Computed values

Formula	Space group	Case	Functional	Result
orthorhombic In₃PTe₃	Pmn2₁	start: r²SCAN	GW (G0W0 from r2SCAN)	computed band gap 0.69 eV
rhombohedral TiCrC₂	R3̄m	-	DFT (PBEsol)	shear modulus 213 GPa; Young's modulus 520 GPa
CdSiP2	I-42d	-	r2SCAN+rVV10	shear modulus 42 GPa; Young's modulus 109 GPa
CsPd2Te3	P-3m1	-	r2SCAN meta-GGA	density 5.85 g/cm³; energy above competing phases 7 meV/atom; cohesive energy 3.27 eV/atom
rhombohedral HfTiC₂	R3̄m	(101̄4) surface plane	DFT (PBEsol)	work function 4.40 eV
cubic Ir₃Ge₇	Im3̄m	-	r2SCAN meta-GGA	net moment 0.00 μB/atom
cubic Ca₃Y₂Si₃O₁₂	Ia3̄d	-	r2SCAN meta-GGA	shear modulus 59 GPa; Young's modulus 154 GPa
monoclinic Sr₂TaN₃	C2/c	-	r2SCAN meta-GGA	bulk modulus 76 GPa
rhombohedral In(OH)₃	R3̄	(134̄1) surface plane	r2SCAN meta-GGA	surface energy 0.85 J/m2
orthorhombic HfMoSi	Pnma	-	r2SCAN meta-GGA	energy of formation -0.75 eV/atom
hexagonal SmCo₄B	P6/mmm	-	r2SCAN meta-GGA	volume 12.5 Å³/atom
Na2CdSiO4	Pc	-	r2SCAN meta-GGA	energy of formation -2.22 eV/atom